Simulation summary

Formula  System  Method  Remark  Energy relative to the start at s = 2.5 Å [meV per 5-atom cell]  Energy relative to the start at s = 2.92 Å [meV per 5-atom cell]  Energy relative to the start at s = 3.24 Å [meV per 5-atom cell]  Energy relative to the start at s = 3.61 Å [meV per 5-atom cell]  Energy relative to the start at s = 3.96 Å [meV per 5-atom cell]  Energy relative to the start at s = 4.31 Å [meV per 5-atom cell]
α-In2Se3-type Al2Se2Te QL, atomic order Se-Al-Se-Al-Te (bottom first)  polar form: 4-fold metal down, uniform switching, fixed cell, starting 4-fold down and 6-fold up, s = path length over all atoms  r2SCAN+rVV10  not checked against measurements  247.5  220.0  192.5  158.1  123.9  95.8